ZrGeSi₂ (Cmcm, no. 63) / r2SCAN / calculated band gap: 0.00 eV
ZrCoGe(1 0 1) slab (Pnma, no. 62) / PET-MAD / MLIP transition-state energy for N₂ dissociation on MLIP-relaxed structures: 1.02 eV / adsorption energy of intact N₂ from a machine-learned potential, with geometries optimized by the same potential: -0.90 eV / E_ads(dissociated N₂, adjacent fragments, MLIP//MLIP): 0.48 eV
ZIF(Zn) with Cl at each of ligand sites 2, 4 and 5 / our DFT code (PBE-D4) / bulk modulus: 7.74 GPa / static dielectric constant εs: 2.50 / diameter of the largest sphere that fits in the pores: 8.39 angstrom
K2Li6Pd (P-3m1) / r2SCAN / ρ: 1.42 g/cm³ / formation energy with respect to competing phases: 60 meV/atom / cohesive energy of the solid: 1.76 eV/atom / D(EF): 0.37 per eV per atom
Ca₂BeH₆ (Fm-3m, no. 225) / r2SCAN / formation energy with respect to competing phases: 53 meV/atom
Ge₅O₈F₄ (P2/m, no. 10) / HSE06 / calculated band gap: 4.25 eV
RbLaSe₂ (R-3m, no. 166) / r²SCAN+rVV10 / ρ: 4.72 g/cm³ / formation energy with respect to competing phases: -141 meV/atom / cohesive energy of the solid: 4.70 eV/atom
Na₂SnO₃ (sodium metastannate) (C2/c, no. 15) / r2SCAN / magnetic moment: 0.00 μB per atom
LaCuSb₂ (P4/nmm, no. 129) / r2SCAN / mean atomic volume: 25.1 Å³ per atom
ZnSe, doped with 10^16.12 cm⁻³ Li, grown at 1000 °C with anion share 0.9 / VASP (PBEsol with hybrid band edges) / decimal logarithm of the hole number density per cubic centimetre: 16.33 / compensating charge density (log10 of the value in cm⁻³): 15.34 / supersaturation Δμ: -1.21 eV
ThSn2 (Cmcm) / PBE / ρ: 9.10 g/cm³ / formation energy with respect to competing phases: -25 meV/atom / cohesive energy of the solid: 4.74 eV/atom / D(EF): 0.40 per eV per atom
chalcopyrite zinc silicon diphosphide(1 1 0) slab (I-42d, no. 122) / r²SCAN+rVV10 / semilocal EA: 4.14 eV / ionization potential (semilocal DFT): 5.64 eV
HgCrO2F4 (C2) / HSE06 / calculated band gap: 2.71 eV
PbI₂ (lead diiodide) (P4/nmm, no. 129) / r²SCAN+rVV10 / magnetic moment: 0.00 μB per atom
10^19.95 cm⁻³ Al-doped 4H-SiC from growth at 1900 °C and anion share 1 / VASP (PBEsol with hybrid band edges) (remark: in holes, at the solubility limit) / log₁₀(doping limit/cm⁻³): 17.52
CsLi₂F₃ (P4/mmm, no. 123) / r2SCAN / ion-clamped dielectric constant (r²SCAN): 2.23